alpha-GeTe (R3m), interstitial Mn; DD-RSH-CAM; nearest-neighbour distance d<sub>NN</sub> of Mn (neighbour: Te), charge +2 2.77 Å; nearest-neighbour distance d<sub>NN</sub> of Mn (neighbour: Te), charge +1 2.78 Å